Crystal  System  Functional  Remark  E_des(etch product) [eV]
LaF3(0001)  reaction La(CH3COO)2* + F* → La vacancy + LaF(CH3COO)2(g) at a top La atom (originally bonded to 9 F), 1.33 nm² cell  rev-vdW-DF2//r²SCAN+rVV10  not checked against measurements  5.24
surface-fluorinated β-Ga2O3(010), 11.6 F nm⁻²  reaction Ga(py)2* + 3 F* → Ga vacancy + GaF3(py)2(g) (py = pyridine) at a top Ga atom (originally bonded to 3 F and 2 O), 1.37 nm² surface cell  rev-vdW-DF2//r²SCAN+rVV10  not checked against measurements; a state may be metastable; crowded by its periodic images; the surface is metastable, as it has a lower form  3.62
BaF2 (111)  reaction BaI* + F* → Ba vacancy + BaFI(g) at a top Ba atom (originally bonded to 7 F), 1.48 nm² surface cell  ωB97M-V//r²SCAN+rVV10  not checked against measurements  6.12
fluorinated rutile SnO2(110), with 9.3 F per nm²  reaction Sn(hfac)4* → Sn vacancy + Sn(hfac)4(g) at a top Sn atom (originally bonded to 5 O and 1 F), 1.29 nm² cell  RPBE//r²SCAN+rVV10  not checked against measurements; a state may be metastable; crowded by its periodic images; sensitive to the slab's thickness; the last uptake includes an O atom's return to its site  -2.52
5-coordinate surface site on α-AlF3(01-12)  reaction Al(CH3)2* + F* → Al vacancy + AlF(CH3)2(g) at a top Al atom (originally bonded to 5 F), 1.92 nm² surface cell  HSE06-D3(BJ)//r²SCAN+rVV10  not checked against measurements  3.00
fluorinated (-111) surface of monoclinic ZrO2 with 18.0 F atoms per nm²  reaction Zr(NH3)2* + 4 F* → Zr vacancy + ZrF4(NH3)2(g) at a top Zr atom (originally bonded to already come out onto the surface, 6.4 Å from its site, and has 6 F), rebuilt surface, 1.33 nm² simulation cell  rev-vdW-DF2//r²SCAN+rVV10  not checked against measurements; includes a rearrangement of the surface; the surface has many rebuilt forms, and lower ones may exist; the surface is metastable, as it has a lower form  2.87
HfF4 (100)  reaction Hf(OCH3)3* + F* → Hf vacancy + HfF(OCH3)3(g) at a top Hf atom (originally bonded to 6 F), 1.52 nm² surface cell  ωB97M-V//r²SCAN+rVV10  not checked against measurements; a state may be metastable  4.40
ZnO(10-10) (wurtzite, P6_3mc, bare surface)  reaction ZnCl2(NH3)2* + 2 H* (on O) → Zn vacancy holding 2 H + ZnCl2(NH3)2(g) at a top Zn atom (originally bonded to 3 O), 1.34 nm² surface cell  HSE06-D3(BJ)//r²SCAN+rVV10  not checked against measurements; a state may be metastable  3.79
LiF (100)  reaction Li(PMe3)* + F* → Li vacancy + LiF(PMe3)(g) at a top Li atom (originally bonded to 5 F), 1.18 nm² surface cell  RPBE//r²SCAN+rVV10  not checked against measurements  2.43
fluorinated (111)-oriented slab of bixbyite In2O3 with 3.4 × 10¹⁴ fluorine atoms per cm²  reaction InCl3* → In vacancy + InCl3(g) at a top In atom (originally bonded to 3 O and 3 F), 1.78 nm² surface cell  rev-vdW-DF2//r²SCAN+rVV10  not checked against measurements; a state may be metastable  4.73
glassy HfOF2  reaction HfCl3* + F* → Hf vacancy + HfFCl3(g) at a top Hf atom (originally bonded to 6 F), 1.39 nm² surface cell  r²SCAN+rVV10  not checked against measurements; one site of one small amorphous model  2.82
(100) crystal plane of beta-phase ZrF4, as a surface  reaction Zr(NMe2)* + 3 F* → Zr vacancy + ZrF3(NMe2)(g) at a top Zr atom (originally bonded to 6 F), 1.54 nm² surface cell  rev-vdW-DF2//r²SCAN+rVV10  not checked against measurements  3.01
YF3 (010)  reaction Y(TMEDA)* + 3 F* → Y vacancy + YF3(TMEDA)(g) (TMEDA = tetramethylethylenediamine) at a top Y atom (originally bonded to 8 F), 1.66 nm² surface cell  rev-vdW-DF2//r²SCAN+rVV10  not checked against measurements  4.54
amorphous Al2O3 with 7.2 F/nm²  reaction Al(acac)* + 2 F* → Al vacancy + AlF2(acac)(g) at a top Al atom (originally bonded to 2 O and 2 F), 1.11 nm² surface cell  r²SCAN+rVV10  not checked against measurements; one patch of a glass that a learned potential made; the surface is metastable, as it has a lower form  2.84
fivefold site of ScF3(100)  reaction Sc(OCH3)3* → Sc vacancy + Sc(OCH3)3(g) at a top Sc atom (originally bonded to 5 F), 1.62 nm² surface cell  r²SCAN+rVV10  not checked against measurements; a state may be metastable; the vacancy's form may be peculiar to r2SCAN+rVV10  5.40
CdF2 (111)  reaction CdCl* + F* → Cd vacancy + CdFCl(g) at a top Cd atom (originally bonded to 7 F), 1.50 nm² surface cell  r²SCAN+rVV10  not checked against measurements  4.71